Simulation summary

We ran r²SCAN ΔSCF on r²SCAN+rVV10 geometries on a surface Ta atom (bonded to 5 N, and to C of the adsorbate; 0.4 Å below the adsorbate-free surface's top heavy atom; one of 2 alike) beside intact adsorbed W(CO)6 on distorted cubic TaN(100) without adsorbates (surface coverage 0.65 nm⁻²) (remark: its lab check passed, but had no case like this; the thin slab distorts; the surface is metastable, as it has a lower form; a lower magnetic state wasn't used; the slab is probably too thin, so it may be 0.4 eV off) and found that its core-level Ta 4f7/2 binding-energy shift (relative to the substrate's own line) is -0.50 eV, its initial-state part of the Ta 4f7/2 shift (relative to the substrate's own line) is -0.60 eV and its final-state (screening) part of the Ta 4f7/2 shift (relative to the substrate's own line) is 0.10 eV.